First-principles data

DFT (r2SCAN) gives tetragonal Nb5Ge3 a vibrational free energy F_vib at T = 50 K of 36 meV atom⁻¹, a vibrational free energy F_vib at T = 100 K of 33 meV atom⁻¹, a vibrational free energy F_vib at T = 200 K of 18 meV atom⁻¹, a vibrational free energy F_vib at T = 298 K of -7 meV atom⁻¹, a vibrational free energy F_vib at T = 600 K of -127 meV atom⁻¹ and a vibrational free energy F_vib at T = 1000 K of -345 meV atom⁻¹.